First-principles data

Y7Co6Al5 (C2/m)
functional: r2SCAN
ρ: 5.36 g/cm3
energy relative to the most stable decomposition products: 19 meV per atom
cohesive energy: 4.50 eV per atom
total density of states (TDOS) at E$_F$: 0.62 per eV per atom

Zr$_2$Cu$_2$As$_3$(01$\bar{1}$5) surface (R$\bar{3}$m)
functional: r2SCAN
surface energy: 0.56 J/m²

LaLuI$_6$ (R3)
functional: HSE06
total magnetic moment per atom: 0.00 Bohr magnetons per atom

WC (P6$_3$/mmc)
functional: r2SCAN
total magnetic moment per atom: 0.00 Bohr magnetons per atom